Computed values

## AlCo2Fe (Fm-3m), cadmium-on-aluminum substitution (Cd_{Al}), sublattice concentration 1/8
r2SCAN results
cell parameter a: 5.694 Å
mean dopant-site bond length (CN = 8): 2.535 Å
volume change per atom: 1.874 %